| Formula | Symmetry | Case | Theory | Remark | Result |
|---|---|---|---|---|---|
| reactant complex of the gas-phase protolysis ScCp2Cl + HCOOH → Sc(HCOO)CpCl + CpH | - | multiplicity: singlet | r²SCAN-D4//ωB97X-D3(BJ) | not checked against measurements | enthalpy at 298 K with respect to the infinitely separated reactants -114.8 kJ/mol |
| In-Zn-O in the amorphous phase (In:Zn at. ratio 1:5) | - | mean spectrum of 8 random O atoms, defect-free, melt-quenched sample 4, broadened by 1 eV, energy scale aligned to the experimental peak of ZnO | LAK with a full core hole on r²SCAN geometries | not checked against measurements; a learned potential made the glass | X-ray absorption cross-section σ at O K-edge peak 1 of 2 0.89 Mb; σ_abs at O K-edge peak 2 of 2 0.72 Mb |
| In-Zn-O in the amorphous phase (In:Zn at. ratio 5:1) | - | O atom (bonded to 3 In; 3.77 Å from the defect) at an O vacancy (charge 0; the missing O was bonded to 3 In; nearest metals In at 1.8 Å, In at 1.9 Å, In at 2.4 Å, Zn at 3.0 Å and In at 3.8 Å) | HSE06 on r²SCAN geometries | such values missed their lab check; a learned potential made the glass | C_Q(¹⁷O) 4.53 MHz |
| protonolysis reaction SiH(CH3)3(g) + CH3CH2OH(g) → SiH(CH3)2(OCH2CH3)(g) + CH4(g) | - | - | transition-state theory with Eckart tunneling on PW6B95-D3(BJ)//ωB97X-D3(BJ) | the same calculation in ωB97M-V missed its lab check on rates | log10 of the high-pressure-limit rate constant (cm³ molecule⁻¹ s⁻¹) at 100 °C -38.6; log10 of the high-pressure-limit rate constant (cm³ molecule⁻¹ s⁻¹) at 200 °C -33.6; log10 of the high-pressure-limit rate constant (cm³ molecule⁻¹ s⁻¹) at 300 °C -30.3; log10 of the high-pressure-limit rate constant (cm³ molecule⁻¹ s⁻¹) at 400 °C -27.9 |
| monoclinic gallium(III) oxide | - | Sr substitutional on Ga (Sr_Ga), charge 0, spin 1/2, on the Ga site with 6 O at a mean 2.00 Å, about C1 symmetry, nucleus: Ga with 6 O at 1.93 to 2.08 Å, 3.25 Å from the atom with the most spin | HSE06 | a lower, rearranged state exists; the isotropic part lacks core polarization | ⁶⁹Ga isotropic hyperfine coupling -27.3 MHz; Ga-69 dipolar hyperfine constant A_dip (A∥ = A_iso + 2A_dip) 0.35 MHz |
| N2H4* dissociation to NH2NH* and H* on Rh(211) with 1.7 preadsorbed methylcyclopentadienyl groups per nm² | - | periodic surface cell of 1.78 square nanometres | optB88-vdW//rev-vdW-DF2 | not checked against measurements; the layer has a lower arrangement that the search missed | reaction energy with each species adsorbed separately -0.45 eV |
| monoclinic HfO2 | P21/c | Mg on Hf's site next to S on O's site, charge +1, spin 1/2, on the O site with 3 Hf at a mean 2.08 Å, about C1 symmetry, nucleus: O with 3 Hf at 2.10 to 2.18 Å and 1 Mg at 2.13 Å, 2.92 Å from the atom with the most spin | r²SCAN on HSE06 geometries | this charge is never the stable one | net spin within the atom's Voronoi cell 0.023 electrons |
| α-quartz silica | P3_221, trigonal | pair made of a Ga substitutional on Si and a P substitutional on Si (Ga_Si–P_Si), charge +1, spin 1/2, about C1 symmetry, nucleus: O with 2 Si at 1.60 to 1.64 Å, 2.51 Å from the atom with the most spin | HSE06 | HSE06, which gave the structure, may spread the hole too far | ¹⁷O principal hyperfine coupling constant (smallest in magnitude) -0.79 MHz; ¹⁷O A-tensor eigenvalue of intermediate magnitude -0.99 MHz; largest-magnitude principal value of the ¹⁷O hyperfine tensor -44.4 MHz; core-polarization contribution to the ¹⁷O isotropic hyperfine coupling constant 11.8 MHz |